{"formula": "La2BiCuS5", "sg": "Pnma", "xc": "HSE", "calculated bandgap [eV]": 1.70}
{"formula": "C10H14B2CdCl4N2O4", "sg": "P-1", "xc": "r2SCAN+rVV10", "d_NN(H–O) [Å]": 0.98, "d_NN(N–H) [Å]": 1.03, "d_NN(H–C) [Å]": 1.08, "d_NN(B–O) [Å]": 1.35, "nearest-neighbour C–C distance [Å]": 1.38, "d_NN(H–Cl) [Å]": 2.07}